Calculated properties

When a surface Ru atom (bonded to 4 H and 9 Ru, and to Si of the adsorbate; 0.3 Å above the adsorbate-free surface's top heavy atom; one of 2 alike) beside intact adsorbed SiH3(NEt2) on ruthenium (0001) bearing a complete H adlayer in the fcc positions (coverage 0.99 × 10¹⁴ cm⁻²) is calculated with r2SCAN on r2SCAN+rVV10 geometries, the Bader charge of Ru (ground state) is 0.03 e and the Bader charge of Ru (with the core hole, counting its charge) is -0.26 e.

When a Ru atom (in C8H10O2Ru; bonded to 6 C, and to 2 W of the surface) of the adsorbed product of the step Ru(dmbd)(CO)3 → Ru(dmbd)(CO)2* + CO* (dmbd = 2,3-dimethylbutadiene) on bare W(110) (coverage 0.88 per nm²) is calculated with r2SCAN on r2SCAN+rVV10 geometries (remark: the product may have lower forms), the Bader charge of Ru (ground state) is 0.32 e, the Bader charge of Ru (with the core hole, counting its charge) is -0.03 e and the adsorbate's gain of Bader electrons with the core hole (which overstates the charge transfer) is 1.01.